Calculated properties

Formula  System  Functional  Remark  Overall reaction energy per atom removed [eV]
fluorinated (111)-oriented slab of bixbyite In2O3 with 3.4 × 10¹⁴ fluorine atoms per cm²  reaction In* + 3 F* + 3 HBr(g) → In vacancy + InBr3(g) + 3 HF(g) at a top In atom (originally bonded to 3 O and 3 F), lateral cell area of 1.78 nm²  r2SCAN+rVV10  this method missed its lab check on which materials etch  4.15